- bare (111) surface of cubic bixbyite Y$_2$O$_3$, surface Y atom (bonded to 5 O, and to O of the adsorbate; 1.0 Å below the adsorbate-free surface's top heavy atom) beside intact adsorbed MoO2Cl2, coverage 0.52 per nm²: r2SCAN+rVV10 (remark: partly dissociated, with a bond stretched by over 18%; at best metastable, as a reacted form is lower) smallest bonded Y–O distance 2.14 Å, longest Y–O bond 2.51 Å, Y–O bond length to the adsorbate 2.38 Å